First-principles data

* a-InGaZnO4, Zn atom (bonded to 4 O; to 5 O without the defect; 2.29 Å from the defect) at an O vacancy holding one H (charge +1; as H on metal; the missing O was bonded to 1 In, 1 Ga and 2 Zn; nearest metals Zn at 2.1 Å, Ga at 2.1 Å, In at 2.1 Å, Zn at 2.3 Å and Zn at 3.3 Å): DFT-r2SCAN (remark: not checked against measurements; a learned potential made the glass; without the cell's charged background, about 0.2 eV higher per unit of positive charge; with the core hole its sign may differ) initial-state Zn 1s binding-energy shift (relative to its element's mean in the defect-free film) -0.21 eV, initial-state Zn 1s binding-energy shift (relative to the same atom without the defect) 0.21 eV